L21 Ru2CrSi by DFT (r2SCAN) → density 9.22 g/cm3, energy relative to competing phases -189 meV atom⁻¹, cohesive energy of the solid 5.71 eV per atom
2H-CuAlO2 (P63/mmc) by DFT (PBE) → density 4.96 g/cm3, energy relative to competing phases -34 meV atom⁻¹, cohesive energy of the solid 5.34 eV per atom; vs lab value: CuAlO2 (rhombohedral, R-3m): density = 5.104 g/cm³ (X-ray)
CsTlCl2 (Imma, orthorhombic) by r2SCAN+rVV10 → density 5.37 g/cm3, energy relative to competing phases 21 meV atom⁻¹, cohesive energy of the solid 3.20 eV per atom
Cu3TaTe4 (P-43m) by r2SCAN+D3 → density 7.15 g/cm3, energy relative to competing phases -71 meV atom⁻¹